Computed values

[DFT-PBEsol] tantalum(110) surface (Im-3m, No. 229), film 9.4 angstroms in thickness (remark: doubtful: it includes the strain energy of another functional's geometry): surface energy σ = 2.57 J m⁻² [measured: Ta (bcc, Im-3m): mean surface energy 2.8 J/m²]
[BLYP] Ni-In-Bi compound Ni₃In₂Bi₂ (C2/m, No. 12), (001)-oriented surface, film 5.2 angstroms in thickness: surface energy σ = 0.24 J m⁻²
[PET-OMAD-S+D3(BJ) (machine-learned potential)] ReSTe(001) surface (F-43m, No. 216), film 10.0 angstroms in thickness: surface energy σ = 1.01 J m⁻²
[DFT-PBEsol] AlScGaN3 (I4mm), (110) surface, 4.3 Å film: surface energy σ = 1.10 J m⁻²
[DFT-PBE] Ga₃ScAl₂N₆ (gallium scandium aluminum nitride) (P31m, No. 157), (10-10)-oriented surface, film 4.9 angstroms in thickness: surface energy σ = 1.92 J m⁻²
[DFT-PBE] rock-salt scandium nitride(001) surface, film 11.2 angstroms in thickness (remark: doubtful: it includes the strain energy of another functional's geometry): surface energy σ = 1.16 J m⁻²
[DFT-PBE] BAlN₂(100) surface (Pmn2₁, No. 31), film 9.9 angstroms in thickness (remark: doubtful: it includes the strain energy of another functional's geometry): surface energy σ = 0.71 J m⁻²
[DFT-PBE] antifluorite lithium sulfide(110) surface (Fm-3m, No. 225), film 4.0 angstroms in thickness: surface energy σ = 0.46 J m⁻²